First-principles data

## wz-CdSe (P6_3mc) with Cl substituting on 6.25% of the Se sites, 1.1×10²¹ cm⁻³, ordered doping with neutral centers, lattice parameters constrained to undoped r2SCAN+rVV10 values, excluding spin-orbit coupling
LAK on r2SCAN geometries results
remark: the same calculation in HSE06 missed its lab check
theoretical doped-minus-undoped band gap difference using the host-like band edges: -0.113 eV

## InAlP2:Zn (P-4m2, 12.5% of Al sites, [Zn] = 1.4×10²¹ cm⁻³), periodically doped ordered alloy, neutral impurities, r2SCAN cell parameters from before doping, excluding SOC
LAK on r2SCAN geometries results
remark: the same calculation in HSE06 missed its lab check
theoretical doped-minus-undoped band gap difference using the host-like band edges: -0.014 eV

## Sb-site-doped InSb (F-43m) with 9.0×10²⁰ Se atoms per cm³ (6.25% of that sublattice), ordered doping with neutral centers, lattice parameters constrained to undoped r2SCAN+rVV10 values, excluding spin-orbit coupling
HSE06 on r2SCAN geometries results
remark: this method missed its lab check
theoretical doped-minus-undoped band gap difference using the host-like band edges: -0.199 eV

## Al-site-doped AlSb (F-43m) with 5.4×10²⁰ Mg atoms per cm³ (3.12% of that sublattice), ordered doping with neutral centers, lattice parameters constrained to undoped r2SCAN+rVV10 values, excluding spin-orbit coupling
DFT (r2SCAN) results
remark: the same calculation in HSE06 missed its lab check
theoretical doped-minus-undoped band gap difference using the host-like band edges: -0.021 eV

## AlAs (F-43m) with Mg on 6.25% of the Al sites (1.4×10²¹ cm⁻³), periodic array of neutral dopants, at the undoped r2SCAN lattice, no spin-orbit coupling
HSE06 on r2SCAN geometries results
remark: this method missed its lab check
theoretical doped-minus-undoped band gap difference using the host-like band edges: -0.042 eV

## bulk AlAs (F-43m) in which Zn substitutes for 6.25% of the Al (N_Zn = 1.4×10²¹ cm⁻³), regularly spaced neutral dopants, constrained to the pristine r2SCAN cell, no SO coupling
DFT (r2SCAN) results
remark: the same calculation in HSE06 missed its lab check
theoretical doped-minus-undoped band gap difference using the host-like band edges: -0.050 eV

## α-Ga2O3 (R-3c) with 1.56 % of the Ga atoms substituted by W, i.e. 6.5×10²⁰ W per cm³, regularly spaced neutral dopants, constrained to the pristine r2SCAN cell, no SO coupling
LAK on r2SCAN geometries results
remark: not checked against measurements; other states lie between the host-like edges
theoretical doped-minus-undoped band gap difference using the host-like band edges: 0.060 eV

## In2O3:Te (Ia-3, [Te] = 9.5×10²⁰ cm⁻³, 3.12% of In sites), periodically repeated neutral dopants, site with 6 O neighbors and point symmetry 3, r2SCAN lattice constants of the pristine host, no SOC
HSE06 on r2SCAN geometries results
remark: this method missed its lab check; another form is close in energy, and other methods may prefer it
theoretical doped-minus-undoped band gap difference using the host-like band edges: 0.285 eV

## bulk InP (F-43m) in which Sc substitutes for 6.25% of the In (N_Sc = 1.2×10²¹ cm⁻³), ordered doping with neutral centers, lattice parameters constrained to undoped r2SCAN+rVV10 values, excluding spin-orbit coupling
LAK on r2SCAN geometries results
remark: the same calculation in HSE06 missed its lab check
theoretical doped-minus-undoped band gap difference using the host-like band edges: 0.267 eV

## lanthanum-doped cubic SrTiO3 (space group Pm-3m), 12.5% Sr-site substitution, 2.1×10²¹ cm⁻³, regularly spaced neutral dopants, constrained to the pristine r2SCAN cell, no SO coupling
HSE06 on r2SCAN geometries results
remark: this method missed its lab check; forms that distort the whole host were lower
theoretical doped-minus-undoped band gap difference using the host-like band edges: 0.173 eV

## crystalline Si3Ge (P-4m2) with 1.9×10²⁰ cm⁻³ of Sb impurities at 0.521% Si-site occupancy, long-range-ordered alloy, q = 0 dopant with periodic images, nearest neighbors 2 Si and 2 Ge, r2SCAN lattice of the undoped host, site point group mm2, no SOC
DFT (r2SCAN) results
remark: the same calculation in HSE06 missed its lab check; another form is close in energy, and other methods may prefer it
theoretical doped-minus-undoped band gap difference using the host-like band edges: -0.012 eV

## bulk BAs (F-43m) in which Si substitutes for 6.25% of the As (N_Si = 2.3×10²¹ cm⁻³), regularly spaced neutral dopants, constrained to the pristine r2SCAN cell, no SO coupling
LAK on r2SCAN geometries results
remark: the same calculation in HSE06 missed its lab check
theoretical doped-minus-undoped band gap difference using the host-like band edges: -0.075 eV

## wurtzite CdS (P63mc) with Al on 2.78% of the Cd sites (5.5×10²⁰ cm⁻³), periodic array of neutral dopants, at the undoped r2SCAN+rVV10 lattice, no spin-orbit coupling
DFT (r2SCAN) results
remark: the same calculation in HSE06 missed its lab check
theoretical doped-minus-undoped band gap difference using the host-like band edges: -0.020 eV

## 3C-SiC:Mg (F-43m, 1.56% of C sites, [Mg] = 7.6×10²⁰ cm⁻³), neutral dopants in a periodic supercell, lattice constants fixed at the undoped r2SCAN values, 3m site symmetry, without SOC
HSE06 on r2SCAN geometries results
remark: not checked against measurements; another form is close in energy, and other methods may prefer it; other states lie between the host-like edges
theoretical doped-minus-undoped band gap difference using the host-like band edges: 0.077 eV
theoretical energy gap between the highest occupied and lowest unoccupied bands of the doped cell on the k-point mesh: 0.592 eV

## C-doped InN (P63mc, 2.78% of In sites substituted, 8.9×10²⁰ cm⁻³), neutral dopants in periodic images, cell of undoped host at r2SCAN, C_s, no SOC
LAK on r2SCAN geometries results
remark: the same calculation in HSE06 missed its lab check
theoretical doped-minus-undoped band gap difference using the host-like band edges: -0.108 eV

## Zn2SnO4 (P4122) with In on 3.12% of the Zn sites (7.7×10²⁰ cm⁻³), periodic array of neutral dopants, site beside 6 O, at the undoped r2SCAN lattice, site symmetry 2, no spin-orbit coupling
LAK on r2SCAN geometries results
remark: the same calculation in HSE06 missed its lab check; another form is close in energy, and other methods may prefer it
theoretical doped-minus-undoped band gap difference using the host-like band edges: -0.042 eV